Calculations on double perovskite Bi₂CrFeO₆ with r²SCAN yield a total magnetic moment per atom of 0.00 μB per atom.

With PBE, we obtain for orthorhombic MnTaC₂ in Amm2 (lattice fixed to that of MnVC₂) a total magnetic moment per atom of 0.13 μB per atom.

Calculations on a sheet of FeTe with PBE yield a total magnetic moment per atom of 0.95 μB per atom.

Calculations on tetragonal Ba₂Ti₂Co₂As₄O in I4/mmm (+2.4% biaxial strain parallel to (001)) with PBE yield a total magnetic moment per atom of 0.14 μB per atom.